First-principles data

compound  symmetry  system  theory  result
BaYCuTe3  Cmcm  (011) facet, Cu termination above Te  r²SCAN+rVV10  outer atoms move out from slab middle (Cu) -0.60 Å
YFe2Si2  I4/mmm  neutral Fe vacancy, Fe-rich  r2SCAN  unrelaxed formation energy 1.85 eV; change of net moment -2.9 μB
Ho2Pd2In  P4/mbm  (100) facet, a half layer of In termination above Pd  r2SCAN  surface energy 1.35 J/m2
UFe3B2  P6/mmm  (0001) facet, a half layer of Fe termination above UB2  r2SCAN  work function 3.82 eV
YRu2Zn20  Fd-3m  (111) surface, ending in 3 Zn over RuZn3 and, on the other side, ending in Y over 3 Zn  r2SCAN  mean surface energy 1.37 J/m²; mean tensile surface stress averaged over directions 1.0 N/m
GeAs4S8  F-43m  (100) facet, As2S4 termination above Ge  r2SCAN  surface energy 0.13 J/m2
Co0.5Ir0.5Al  Pm-3m  random alloy  r2SCAN  volume 12.6 Å³/atom
LuTa0.75Nb0.25O4  C2/c  random mixed crystal  r2SCAN  formation energy -3.50 eV/atom